Ca5Cd3 in No. 123 was studied in DFT-r2SCAN, where its optical reflectivity R at 450 nm equals 42 %, its optical reflectivity R at 550 nm equals 59 %, its optical reflectivity R at 633 nm equals 81 % and its optical reflectivity R at 650 nm equals 82 %.
Within DFT-r2SCAN, La2Mn2C2N in C2/m is found to have a modulus of the nitrogen nuclear quadrupole coupling e²Qq/h of 0.211 MHz and a highest nuclear quadrupole resonance frequency of nitrogen of 0.198 MHz.
Within DFT-r2SCAN, BaSr4Cu2N4 in No. 130 is found to have a ⟨q_Bader⟩(Ba) of 1.33 e, a ⟨q_Bader⟩(Sr) of 1.39 e, a ⟨q_Bader⟩(Cu) of 0.04 e and a ⟨q_Bader⟩(N) of -1.75 e.
Cu3AmS3 in No. 162 was studied in DFT-r2SCAN, where its atomic volume equals 18 Å³/atom.
alpha-dibasic lead sulfate was studied in r²SCAN+rVV10, where its main component Vzz of the EFG tensor at S equals -1.29 ×10²¹ V/m², its asymmetry parameter of the electric field gradient at S equals 0.44, its modulus of the sulfur nuclear quadrupole coupling e²Qq/h equals 2.16 MHz and its highest nuclear quadrupole resonance frequency of sulfur equals 1.11 MHz.
Within r²SCAN+U, K2NaTiF6 in Immm is found to have a CBM effective mass of 23.00 mₑ.
Within DFT-r2SCAN, Cu8Ga2Si in No. 12 (remark: metallic, and in good metals electrons carry most of the heat) is found to have a B/G ratio of 3.02, a longitudinal speed of sound of 5.06 km/s, a speed of sound (transverse waves) of 2.43 km/s, an average elastic wave velocity vm of 2.73 km/s, a ΘD of 354 K and a minimal lattice thermal conductivity (k_min) of 1.0 W/(m K).
Cd(NO3)(OH)·H2O in No. 61 was studied in r²SCAN+rVV10, where its ⟨q_Bader⟩(Cd) equals 1.40 e, its ⟨q_Bader⟩(N) equals 0.89 e, its ⟨q_Bader⟩(H) equals 0.63 e and its ⟨q_Bader⟩(O) equals -0.84 e.